Computed values

(001) anatase hafnia surface, 7.9 Å thin film by MACE-MPA-0 (machine-learned potential) → surface energy σ 1.24 J m-2
(110) B1 indium(III) nitride surface, 6.7 Å thin film by DFT-PBE → surface energy σ 1.35 J m-2
(100) SrRu2As2 surface in I4/mmm, #139, 4.2 Å thin film by PET-OMat-S (machine-learned potential) → surface energy σ 1.25 J m-2
(010) Cd5S3Se2 surface in Cm, #8, 8.5 Å thin film by DFT-PBE → surface energy σ 0.30 J m-2
stishovite (silicon dioxide) in P42/mnm, #136, (100) surface plane, 16.9 Å thin film by non-SCC DFTB (tight binding) → surface energy σ 0.88 J m-2; vs lab value: SiO2 (phase not stated): mean surface energy = 0.287 J/m² (surface free energy in vacuo)
Au in Fm-3m, (111) surface, 11.7 Å film by EAM (force field) → surface energy σ 1.20 J m-2; vs lab value: Au (fcc, Fm-3m): mean surface energy = 1.4 J/m² (solid surface tension)
half-Heusler ScPdSb in F-43m, (110) surface, 8.9 Å film by PET-OMAD-S (machine-learned potential) → surface energy σ 1.31 J m-2
(110) CaF2-type nickel disilicide surface, 7.7 Å thin film by DFT-PBE → surface energy σ 1.07 J m-2
(11-20) MgZnO2 surface in P3m1, #156, 6.5 Å thin film by SevenNet-0 (machine-learned potential) → surface energy σ 1.12 J m-2
tungsten mononitride (WN) in P63mc, #186, (10-10) surface plane, 5.1 Å thin film by rev-vdW-DF2 → surface energy σ 1.51 J m-2
(001) FeSi-type cobalt monosilicide surface, 8.8 Å thin film by DFT (LDA) (remark: doubtful: it includes the strain energy of another functional's geometry) → surface energy σ 2.37 J m-2
(001) cubic niobium monocarbide surface, 6.7 Å thin film by DFT-PBE → surface energy σ 1.42 J m-2; vs lab value: NbC (Fm-3m): mean surface energy = 2.35 J/m²
(010) Cd3In surface in Immm, #71, 8.3 Å thin film by PET-OMAD-S (machine-learned potential) → surface energy σ 0.36 J m-2
HAlO2 in Pa-3, (001) surface, 11.9 Å film by DFT-PBEsol → surface energy σ 0.98 J m-2; vs lab value: HAlO2 (boehmite, Cmcm): mean surface energy = 0.5 J/m²
(110) B1 scandium mononitride surface, 7.9 Å thin film by PET-OMat-S (machine-learned potential) → surface energy σ 2.75 J m-2
(110) Na2ClF surface in P4/mmm, #123, 8.0 Å thin film by DFT-PBEsol → surface energy σ 0.10 J m-2
(110) B2 cobalt aluminide surface, 6.0 Å thin film by DFT-PBEsol → surface energy σ 2.46 J m-2
(10-10) Li5Mg surface in P-62m, #189, 9.1 Å thin film by SevenNet-0 (machine-learned potential) → surface energy σ 0.37 J m-2
Fe3CoPtNi in Amm2, (010) surface, 7.4 Å film by DFT-PBEsol (remark: doubtful: it includes the strain energy of another functional's geometry) → surface energy σ 2.61 J m-2
(001) rock-salt manganese monoxide surface, 10.8 Å thin film by DFT-PBEsol (remark: not the ground state) → surface energy σ 0.64 J m-2
rock-salt AlAs in Fm-3m, (001) surface, 13.1 Å film by PET-MAD-S 1.6 (machine-learned potential) → surface energy σ 0.48 J m-2
(100) Y3Al2 surface in P42/mnm, #136, 16.5 Å thin film by DFT-PBE → surface energy σ 1.18 J m-2
(010) NaLiGa8 surface in C2/m, #12, 6.3 Å thin film by AM05 (remark: doubtful: it includes the strain energy of another functional's geometry) → surface energy σ 0.68 J m-2
(010) NbW2MoSi8 surface in Cmmm, #65, 11.9 Å thin film by DFT-PBE (remark: doubtful: it includes the strain energy of another functional's geometry) → surface energy σ 2.32 J m-2
L10 NiZn in P4/mmm, (110) surface, 7.7 Å film by DFT (LDA) → surface energy σ 2.15 J m-2
(11-20) rhombohedral germanium monotelluride surface, 10.4 Å thin film by DFT (LDA) (remark: doubtful: it includes the strain energy of another functional's geometry) → surface energy σ 0.52 J m-2
(110) LiMg2Ga surface in Fm-3m, #225, 6.9 Å thin film by DFT-r2SCAN (remark: doubtful: it includes the strain energy of another functional's geometry) → surface energy σ 0.69 J m-2
CaGa2Sb2 in R-3m, (11-20) surface, 8.7 Å film by rSCAN (remark: doubtful: it includes the strain energy of another functional's geometry) → surface energy σ 0.64 J m-2
(11-20) ZrVWC2 surface in R3m, #160, 7.7 Å thin film by SevenNet-l3i5 (machine-learned potential) → surface energy σ 3.13 J m-2
(001) MgHf2O5 surface in Cmcm, #63, 15.5 Å thin film by DFT (LDA) (remark: doubtful: it includes the strain energy of another functional's geometry) → surface energy σ 2.13 J m-2
(010) HfZrTiN3 surface in Imm2, #44, 6.7 Å thin film by DFT-PBE (remark: doubtful: it includes the strain energy of another functional's geometry) → surface energy σ 1.38 J m-2
(100) B19 TiPt surface in Pmma, #51, 9.3 Å thin film by DFT-PBE → surface energy σ 1.81 J m-2